Computed values

When C22H32Na2O16 [P-1] is calculated with r²SCAN+rVV10 shifted to the HSE06 gap, the long-wavelength refractive index is 1.67, the optical permittivity ε_opt is 2.78, the n(589 nm) is 1.70, the zero-frequency electronic birefringence Δn(0) is 0.190, the birefringence Δn at 589 nm is 0.213 and the Abbe number (νd) is 24.